Computed values

## C2HfTi(010) surface (Pmmn, orthorhombic), d_slab = 9.1 Å
PET-OMAD-S (machine-learned potential) results
surface energy: 1.89 J/m2

## HfO4Zr (Pc, monoclinic)
PBEsol0 results
calculated widest gap near the Fermi level: 6.077 eV
calculated gap between filled and empty levels: 6.077 eV